| Formula | System | Functional | Work function [eV] |
|---|---|---|---|
| Ru1 V1 | film, in (110) orientation,, ~8 Å thick, outermost Ru replaced by Cu | DFT-PBEsol | 4.4 |